According to r2SCAN+rVV10, Sc2HfSb3 (I4/mmm) has a Sc 3d orbital occupancy per atom of 1.9, an E_F-referenced center of mass of the occupied Sc 3d partial DOS of -2.61 eV, a Hf 5d orbital occupancy per atom of 3.0, an E_F-referenced center of mass of the occupied Hf 5d partial DOS of -3.18 eV, a Sb 5s orbital occupancy per atom of 1.6 and an E_F-referenced center of mass of the occupied Sb 5s partial DOS of -10.04 eV.
According to r2SCAN+U, Ni3(PO4)2 (nickel(II) phosphate) (Cmce) has a Ni 3d orbital occupancy per atom of 8.2, a centroid of the occupied Ni 3d PDOS (E_VBM = 0) of -2.70 eV, a P 3p orbital occupancy per atom of 1.0, a centroid of the occupied P 3p PDOS (E_VBM = 0) of -5.74 eV, an O 2p orbital occupancy per atom of 5.1 and a centroid of the occupied O 2p PDOS (E_VBM = 0) of -3.47 eV.
According to r2SCAN+rVV10, La6As3PS2 (C2/m) has a La 5d orbital occupancy per atom of 2.0, a La 4f orbital occupancy per atom of 0.2, an E_F-referenced center of mass of the occupied La 4f partial DOS of -2.26 eV, an As 4s orbital occupancy per atom of 1.5, an E_F-referenced center of mass of the occupied As 4s partial DOS of -10.38 eV and an As 4p orbital occupancy per atom of 3.8.
According to DFT-r2SCAN, LaNi2Al (R-3m) has an Al 3p orbital occupancy per atom of 2.4 and an E_F-referenced center of mass of the occupied Al 3p partial DOS of -2.80 eV.
At the r2SCAN+rVV10 level, C14H15NO (Pc) shows a C 2p orbital occupancy per atom of 2.9, a centroid of the occupied C 2p PDOS (E_VBM = 0) of -4.82 eV, a H 1s orbital occupancy per atom of 0.7, a centroid of the occupied H 1s PDOS (E_VBM = 0) of -5.94 eV, an O 2p orbital occupancy per atom of 4.7 and a centroid of the occupied O 2p PDOS (E_VBM = 0) of -5.20 eV.
According to r2SCAN+rVV10, Ta3Se4S2 (P3m1) has a Ta 5d orbital occupancy per atom of 3.8, a Se 4p orbital occupancy per atom of 4.3, an E_F-referenced center of mass of the occupied Se 4p partial DOS of -3.12 eV, a S 3p orbital occupancy per atom of 4.4 and an E_F-referenced center of mass of the occupied S 3p partial DOS of -3.43 eV.
At the DFT-r2SCAN level, La11Mg9Ag4 (Cmmm) shows a La 5d orbital occupancy per atom of 2.7, an E_F-referenced center of mass of the occupied La 5d partial DOS of -1.24 eV, a La 4f orbital occupancy per atom of 0.1, an E_F-referenced center of mass of the occupied La 4f partial DOS of -0.85 eV, an Ag 4d orbital occupancy per atom of 9.7 and an E_F-referenced center of mass of the occupied Ag 4d partial DOS of -5.36 eV.
According to DFT-r2SCAN, Ti2NbIn (Cmcm) has an In 5p orbital occupancy per atom of 2.6 and an E_F-referenced center of mass of the occupied In 5p partial DOS of -2.31 eV.